rev-vdW-DF2 gives HfH(NH₂)Cl on the Hf/N-terminated (100) surface of HfN a r(Hf–H) within the adsorbate of 1.99 angstrom, a r(Hf–N) within the adsorbate of 2.16 angstrom and a r(N–H) within the adsorbate of 1.03 angstrom.